{"compound": "bare diamond(100), with symmetric dimers (2×1)", "system": "O atom (bonded to H and C; donating an H bond to O) of intact adsorbed acetylacetone (enol), coverage 0.99 per nm²", "method": "HSE06 ΔSCF on r2SCAN+rVV10 geometries", "remark": "at best metastable, as a reacted form is lower", "core-level O 1s binding energy (from the vacuum level of the adsorbate-free surface, calibrated to one measured line) [eV]": 537.38}
{"compound": "sandwich of non-crystalline HfO2 between tungsten (110) slabs enriched in oxygen by 6.2 atoms per nm²", "system": "added O atom (bonded to 3 W at 2.11 to 2.26 Å and 2 Hf at 2.41 to 2.43 Å; 1.4 Å outside the electrode's outer plane) at interstitial O (1.4 Å outside the electrode's outer plane) in a stack", "method": "LAK ΔSCF on r2SCAN geometries", "remark": "atoms' shifts narrowly missed their lab check; one small model of the interface; the stack has a lower, rebuilt form; the oxide's binding energies are probably too high", "core-level O 1s binding energy (from the Fermi level, calibrated to one measured line) [eV]": 531.07}
{"compound": "α-cristobalite SiO2(101) surface with 4.9 single silanol groups per nm²", "system": "O atom (in C9H21O3Ti; bonded to C and Ti; one of 3 alike) of the adsorbed product of the step O-SiMe3* + Ti(OiPr)4 → O-Ti(OiPr)3* + SiMe3(OiPr) (earlier: SiMe3(NMe2) binds at O-H and loses NMe2 as HNMe2), areal coverage of 0.61 per square nanometer", "method": "HSE06 ΔSCF on r2SCAN+rVV10 geometries", "remark": "its lab check passed, but had no case like this; the product may have lower forms", "core-level O 1s binding energy (from the vacuum level of the adsorbate-free surface, calibrated to one measured line) [eV]": 537.11, "core-level O 1s binding-energy shift (relative to the substrate's own line) [eV]": -0.84}
{"compound": "m-phase HfO2(010) film between TiN(001) contacts", "system": "added O atom (bonded to 2 Hf at 1.93 to 1.97 Å with an angle of 111°; 4.1 Å into the monoclinic HfO2(010) from the electrode's outer plane) at interstitial O (4.1 Å into the monoclinic HfO2(010) from the electrode's outer plane) in a stack", "method": "r2SCAN ΔSCF", "remark": "atoms' shifts narrowly missed their lab check; one small model of the interface; the stack has a lower, rebuilt form; includes a wider rearrangement of the stack; atoms move off their sites; the oxide's binding energies are probably too high", "core-level O 1s binding energy (from the Fermi level, calibrated to one measured line) [eV]": 530.03}